DFT results

N2 V1 W1 (P3m1) was studied in MACE-MPA-0 (machine-learned potential), where its mean atomic volume equals 11 Å^3/atom. Ba2 Bi1 O6 Ta1 (Fm-3m) was studied in MACE-MPA-0 (machine-learned potential), where its mean atomic volume equals 16 Å^3/atom.